Computed values

Q: What does ωB97X-D3(BJ) give for the transition state of the gas-phase ligand exchange Hf(C2H5)Cl3 + Zn(C2H5)2 → Hf(C2H5)2Cl2 + Zn(C2H5)Cl (singlet path)?
A: The Hf-Cl distance (breaking bond) is 2.59 Å, the Hf-Cl Mayer bond order (breaking bond) is 0.54, the Zn-C distance (breaking bond) is 2.31 Å, the Zn-C Mayer bond order (breaking bond) is 0.33, the Hf-C distance (forming bond) is 2.31 Å and the Hf-C Mayer bond order (forming bond) is 0.78.